{"formula": "TaRh2Al5", "sg": "I4/mmm", "xc": "HSE06", "calculated bandgap energy [eV]": 0.00}
{"formula": "cubic scandium dodecaboride", "case": "at 6 GPa", "measured": "ScB12 (phase not stated) at ambient pressure: band gap 0 eV (a metal, no gap)", "xc": "HSE06", "calculated bandgap energy [eV]": 0.00}
{"formula": "CdZn2Se2Te", "sg": "P3m1, trigonal", "xc": "HSE06", "calculated bandgap energy [eV]": 0.76}
{"formula": "CoAl2", "sg": "Fm-3m, cubic", "xc": "LDA", "calculated bandgap energy [eV]": 0.00}
{"formula": "strontium hexafluorozirconate (SrZrF6)", "sg": "Fm-3m, cubic", "case": "in the SrTiF6 lattice", "xc": "PBEsol", "calculated bandgap energy [eV]": 7.41}
{"formula": "V2Pd3Au3", "sg": "Fmmm, orthorhombic", "xc": "WC", "calculated bandgap energy [eV]": 0.00}
{"formula": "InGa3Sb3As", "sg": "R3m, rhombohedral", "case": "-3% strain along [11-20], no Poisson relaxation", "xc": "r2SCAN", "calculated bandgap energy [eV]": 0.21}
{"formula": "Hg3Zn5S6Te2", "sg": "P3m1", "case": "-0.5% uniaxial strain along [0001]", "xc": "HSE06", "calculated bandgap energy [eV]": 0.65}
{"formula": "CoSc2O", "sg": "R-3m, rhombohedral", "xc": "HSE06", "calculated bandgap energy [eV]": 0.00}
{"formula": "Cu2RhI6", "sg": "R-3, rhombohedral", "xc": "rVV10", "calculated bandgap energy [eV]": 0.00}
{"formula": "RuFe3Cd4", "sg": "P4/mmm, tetragonal", "xc": "LDA", "calculated bandgap energy [eV]": 0.00}
{"formula": "Hf5As4", "sg": "I4/m, tetragonal", "xc": "HSE12s", "calculated bandgap energy [eV]": 0.00}
{"formula": "Y2S2Se", "sg": "R-3m, rhombohedral", "case": "in the Bi2S2Se lattice", "xc": "CAM-B3LYP", "calculated bandgap energy [eV]": 6.12}
{"formula": "CdPb2SnTe3S", "sg": "Pm, monoclinic", "xc": "Hartree-Fock", "remark": "doubtful: the step to a band edge, which was taken from another method's bands, may not hold here", "calculated bandgap energy [eV]": 4.38}
{"formula": "Al5NPAs3", "sg": "R3m, rhombohedral", "case": "at 6 GPa", "xc": "PBEsol", "calculated bandgap energy [eV]": 0.00}
{"formula": "In7GaSe4S4", "sg": "P3m1", "xc": "GW (G0W0 from PBEsol)", "calculated bandgap energy [eV]": 1.38}